Calculated properties

| Compound | Symmetry | Case | Theory | Remark | Result |
|---|---|---|---|---|---|
| niobium trialuminide | I4/mmm, #139 | interstitial H diffusion | PBEsol on rescaled r2SCAN geometries | not checked against measurements | migration barrier for diffusion in three dimensions (without zero-point energy) 1.02 eV; migration barrier for diffusion in three dimensions (with zero-point energy from r2SCAN) 1.01 eV |
| 3C-SiC (F-43m) with As on 6.25% of the C sites (3.0×10²¹ cm⁻³) | - | periodic array of neutral dopants, at the undoped r2SCAN lattice | r2SCAN | the same calculation in HSE06 missed its lab check | change from spin-orbit coupling in the optical effective mass (undoped host with as many electrons in rigid bands) 0.0 % |
| amorphous HfO2 film on amorphous SiO2 | - | Si atom (bonded to 4 O at 1.61 to 1.64 Å; 5.6 Å from the defect's centre; 5.3 Å into the amorphous SiO2 from the interface) at interstitial H (charge -1; 3.0 Å into the amorphous SiO2 from the interface) in a stack | PBEsol ΔSCF on HSE06 geometries | atoms' shifts narrowly missed their lab check; one small model of the interface; includes a wider rearrangement of the stack; the frozen core made Si's shifts 12% too large in test molecules | core-level Si 2p binding-energy shift (relative to the mean line inside the amorphous SiO2 without the defect) 0.03 eV; initial-state part of the Si 2p shift (relative to the mean line inside the amorphous SiO2 without the defect) 0.05 eV; final-state (screening) part of the Si 2p shift (relative to the mean line inside the amorphous SiO2 without the defect) -0.02 eV |
| O-terminated TiN(111) (1 ML of O on the sites of the next N layer, with H on one third of the O atoms) | - | surface O atom (bonded to 3 Ti; accepting an H bond from N; 0.1 Å below the adsorbate-free surface's top heavy atom) beside intact adsorbed NMe3, coverage 1.08 per nm² | PBEsol ΔSCF on r2SCAN+rVV10 geometries | its lab check passed, but had no case like this; an idealized termination; the hole is probably overscreened in this small cell | core-level O 1s binding energy (from the Fermi level, calibrated to one measured line) 530.76 eV |
| Si3N4 (amorphous, surface F: 4.3 nm⁻², surface NH: 4.3 nm⁻²) | - | etch step (*N)2SiF2 + COF2(g) → (*N)SiF3 + *N(COF) (COF2 breaking the Si-N back bond; once the site has reacted with 1 HF), at the Si that starts bonded to F at 1.58, F at 1.58, N at 1.72 and N at 1.74 Å, whose 1.72 Å bond breaks, 1.16 nm² cell | r2SCAN+rVV10 | one patch of a glass that a learned potential made; one site of one small amorphous model; the surface is metastable, as it has a lower form | highest occupied level of the slab (before the step, relative to vacuum) -6.28 eV; lowest unoccupied level of the slab (before the step, relative to vacuum) -2.10 eV |
| In-Ga-O in the amorphous phase (In:Ga at. ratio 1:1) | - | O atom (bonded to 3 In and 1 Ga; 3.76 Å from the defect) at interstitial H (charge -1; as a hydroxyl; nearest metals Ga at 2.5 Å, In at 2.6 Å, In at 2.8 Å, In at 2.9 Å and In at 3.0 Å) | LAK on r2SCAN geometries | such values missed their lab check; a learned potential made the glass; metals trap two of the electrons, and in HSE06 such forms are almost never as stable as charge +1; includes a lasting rearrangement of the glass | quadrupole coupling C_Q of ¹⁷O -1.86 MHz |
| gaseous Fe(iPr-fmd)3 | - | iPr-fmd: N,N'-diisopropylformamidinato | ωB97M-V//PBE0-D3(BJ) | a ground state's spin is unsure | energy of the doublet relative to the sextet 23.6 kJ/mol; energy of the quartet relative to the sextet 53.1 kJ/mol |
| an isolated pair of neutral Sc and Co atoms | - | lowest electronic state found, head-on collision, by centre-of-mass energy | scalar-relativistic CCSD(T) | not checked against measurements | distance of closest approach (at 1 eV) 1.457 Å; distance of closest approach (at 3 eV) 1.392 Å; distance of closest approach (at 10 eV) 1.266 Å; distance of closest approach (at 30 eV) 1.103 Å; distance of closest approach (at 100 eV) 0.885 Å; distance of closest approach (at 300 eV) 0.691 Å |
| C54 titanium disilicide | Fddd, #70 | As incorporated on the Si sublattice | r2SCAN | not checked against measurements | lowest principal value of the elastic dipole (positive if it expands the crystal) 1.0 eV; middle principal value of the elastic dipole (positive if it expands the crystal) 2.5 eV; highest principal value of the elastic dipole (positive if it expands the crystal) 2.8 eV |
| cleavage of bromine from surface-bound AlBrCl, with AlCl and Br both staying adsorbed, on Al3Ti(110) terminated by aluminum | - | - | harmonic transition-state theory on optB88-vdW//rev-vdW-DF2 | the same calculation in rev-vdW-DF2 missed its lab check on barriers | log10 of the forward rate constant in s⁻¹ (200 °C) 9.6; log10 of the forward rate constant in s⁻¹ (300 °C) 10.1; log10 of the forward rate constant in s⁻¹ (400 °C) 10.5; log10 of the backward rate constant in s⁻¹ (300 °C, per site at unit coverages) 12.3 |
| CH3C(CH)CC(CH)CH3* on Ru(10-11) | - | - | r2SCAN+rVV10//rev-vdW-DF2 | the same calculation in rev-vdW-DF2 missed its lab check | formation energy (against CH4(g) and H2(g)) 4.89 eV |
| gaseous TiCpMe | - | name: (cyclopentadienyl)(methyl)titanium | ωB97M-V without VV10//ωB97X-D3(BJ) | - | dipole moment 1.79 D |